Simulation summary

Ta₂VCN₂ (Ama2, orthorhombic) was studied in HISS+SOC, where its average volume per atom equals 10.7 Å³/atom.
RuAl₂ (I4/mmm, tetragonal) was studied in PBEsol+DMFT, where its largest lasting magnetic moment of any d shell in the paramagnetic regime equals 0.074 Bohr magnetons, its max. d-shell μ_inst equals 1.382 Bohr magnetons and its m*/m_band equals 1.100.
Within AK13, NaBeP (P4/nmm, tetragonal) is found to have a conduction-band effective mass of 0.48 mₑ.
Zr2PdSb3 (P-4m2) was studied in MS-B86bl, where its average volume per atom equals 22.2 Å³/atom.